DFT results

| crystal | symmetry | method | Eem(Mn²⁺) from r²SCAN+U [eV] |
|---|---|---|---|
| TlCa2Cl5 | P2_1/c | r2SCAN+U, scaled to measurement | 2.06 |